crystal	symmetry	system	theory	remark	result
δ-Al3Ni2	P-3m1	-0.8% uniaxial strain along [0001]	SevenNet-l3i5 (machine-learned potential)	-	elastic strain energy 0.602 meV atom⁻¹; uniaxial stress σ (positive in tension) -1.764 GPa
GeSiO4	P321	-1.6% biaxial strain in the (0001) plane	CHGNet 0.3.0 (machine-learned potential)	-	elastic strain energy 1.980 meV atom⁻¹; average in-plane normal stress (+ tensile, − compressive) -1.206 GPa
Ta2NbWO8	Imm2	biaxial ε∥ = +1.6%, (001) plane	PET-MAD-S 1.6 (machine-learned potential)	-	elastic strain energy 7.544 meV atom⁻¹; average in-plane normal stress (+ tensile, − compressive) 6.567 GPa
orthorhombic ZnGeN2	Pna21	+1% biaxial strain in the (001) plane	PET-MAD-S 1.6 (machine-learned potential)	-	elastic strain energy 2.798 meV atom⁻¹; average in-plane normal stress (+ tensile, − compressive) 3.879 GPa
fluorite-type CoSi2	Fm-3m	-2% biaxial strain in the (001) plane	SevenNet-0 (machine-learned potential)	-	elastic strain energy 0.940 meV atom⁻¹; average in-plane normal stress (+ tensile, − compressive) -0.656 GPa
CoNi3B2	C2	under biaxial strain of -3.6% in the (100) plane, other dimensions fixed	MACE-MPA-0 (machine-learned potential)	-	elastic strain energy 44.84 meV atom⁻¹; average in-plane normal stress (+ tensile, − compressive) -24.99 GPa
Ni3Al4	R-3m	sheared by +4.5% between the [0001] and [1-100] axes	MEAM (force field)	-	elastic strain energy 5.351 meV atom⁻¹; shear stress 2.750 GPa
ZrSiS	P4/nmm	-0.8% uniaxial strain parallel to [100]	PET-MAD-S 1.6 (machine-learned potential)	-	elastic strain energy 0.599 meV atom⁻¹; uniaxial stress σ (positive in tension) -1.452 GPa
Y6AlC2Pb	P4/mmm	biaxial ε∥ = -3%, (001) plane	PET-OMat-S (machine-learned potential)	-	elastic strain energy 27.89 meV atom⁻¹; average in-plane normal stress (+ tensile, − compressive) -6.741 GPa
stannite-type Cu2ZnSnS4	-	biaxial ε∥ = +2.4%, (100) plane	PBE	-	elastic strain energy 5.439 meV atom⁻¹
ordered Hf0.5Zr0.5MoN2	Pmm2	biaxial ε∥ = -1%, (001) plane	SevenNet-0 (machine-learned potential)	-	elastic strain energy 2.748 meV atom⁻¹; average in-plane normal stress (+ tensile, − compressive) -3.900 GPa
FeSi-type RuGe	-	under biaxial strain of +2% in the (111) plane, other dimensions fixed	PBE	-	elastic strain energy 13.31 meV atom⁻¹; average in-plane normal stress (+ tensile, − compressive) 7.456 GPa
ordered W0.25Mo0.75S2	P-6m2	-0.75% uniaxial strain parallel to [11-20]	PET-OMat-S+D3(BJ) (machine-learned potential)	-	elastic strain energy 0.716 meV atom⁻¹; uniaxial stress σ (positive in tension) -1.676 GPa
ordered Si0.5Ge0.25Sn0.25	P-4m2	biaxial ε∥ = -0.5%, (110) plane	GFN1-xTB (tight binding)	-	elastic strain energy 0.367 meV atom⁻¹; average in-plane normal stress (+ tensile, − compressive) -0.484 GPa
ZnGaPS	R3m	under biaxial strain of -1.5% in the (0001) plane, other dimensions fixed	r²SCAN	-	elastic strain energy 6.511 meV atom⁻¹; average in-plane normal stress (+ tensile, − compressive) -3.366 GPa
ordered Ga0.875Al0.125As	Cm	biaxial ε∥ = -2%, (100) plane	GFN1-xTB (tight binding)	-	elastic strain energy 6.829 meV atom⁻¹; average in-plane normal stress (+ tensile, − compressive) -2.507 GPa
ordered K2LiAs0.5P0.5	Amm2	under biaxial strain of +3% in the (001) plane, other dimensions fixed	optB88-vdW	-	elastic strain energy 6.967 meV atom⁻¹; average in-plane normal stress (+ tensile, − compressive) 1.171 GPa
ordered Sn0.75Si0.25O2	R-3	biaxial ε∥ = +3%, (10-10) plane	PBE	doubtful	elastic strain energy 20.42 meV atom⁻¹
Pb2GeSe3	P-3m1	+1.2% shear strain between [0001] and [1-100]	PET-OMAD-S (machine-learned potential)	-	elastic strain energy 0.528 meV atom⁻¹; shear stress 0.535 GPa
ordered Zn0.25Cd0.25Hg0.5S0.5Te0.5	P3m1	biaxial ε∥ = +2%, (0001) plane	PET-OMat-S (machine-learned potential)	-	elastic strain energy 5.377 meV atom⁻¹; average in-plane normal stress (+ tensile, − compressive) 1.410 GPa
PbZrO3	Cmcm	+0.8% uniaxial strain along [100]	PBEsol	-	elastic strain energy 0.595 meV atom⁻¹; uniaxial stress σ (positive in tension) 1.853 GPa
CoNi2Si6	P-3m1	biaxial ε∥ = +1%, (0001) plane	PET-OMat-S (machine-learned potential)	-	elastic strain energy 1.934 meV atom⁻¹; average in-plane normal stress (+ tensile, − compressive) 2.377 GPa
Fe4Co3Pt	P4/mmm	biaxial ε∥ = -2%, (100) plane	PET-OMat-S (machine-learned potential)	-	elastic strain energy 1.799 meV atom⁻¹; average in-plane normal stress (+ tensile, − compressive) -1.002 GPa
InSe	-	two-dimensional (2D) nanosheet, biaxial in-plane strain ε = -1.5%	PET-OMAD-S (machine-learned potential)	-	elastic strain energy 3.370 meV atom⁻¹; mean in-plane stress (σxx + σyy)/2 (negative in compression) -1.066 N/m
Cu3Al5	Pm	biaxial ε∥ = -1.2%, (001) plane	EAM (force field)	-	elastic strain energy 4.442 meV atom⁻¹; average in-plane normal stress (+ tensile, − compressive) -4.486 GPa
Zr2FePt3	R-3m	sheared by +1.8% between the [0001] and [1-100] axes	EAM (force field)	-	elastic strain energy 0.845 meV atom⁻¹; shear stress 0.918 GPa
In5GaAlN7	R3m	biaxial ε∥ = -1.2%, (0001) plane	PBE	-	elastic strain energy 3.738 meV atom⁻¹; average in-plane normal stress (+ tensile, − compressive) -3.434 GPa
ordered Mg0.25Zn0.75O	I-42m	biaxial ε∥ = -1.5%, (100) plane	PBE	-	elastic strain energy 1.790 meV atom⁻¹; average in-plane normal stress (+ tensile, − compressive) -1.621 GPa
ordered Ga2.5Al0.5N2As	P3m1	sheared by +0.75% between the [0001] and [1-100] axes	PET-MAD-S 1.6 (machine-learned potential)	-	elastic strain energy 0.135 meV atom⁻¹; shear stress 0.416 GPa
ordered MoS0.25Se0.75Te	Pm	-0.8% uniaxial strain parallel to [010]	rev-vdW-DF2	-	elastic strain energy 0.665 meV atom⁻¹; uniaxial stress σ (positive in tension) -1.156 GPa
Tl3Mg	P63/mmc	+1.5% uniaxial strain parallel to [11-20]	PET-OMAD-S (machine-learned potential)	-	elastic strain energy 0.321 meV atom⁻¹; uniaxial stress σ (positive in tension) 0.241 GPa
SnPbGe2	P-4m2	-0.75% uniaxial strain parallel to [100]	MACE-MPA-0 (machine-learned potential)	-	elastic strain energy 0.225 meV atom⁻¹; uniaxial stress σ (positive in tension) -0.325 GPa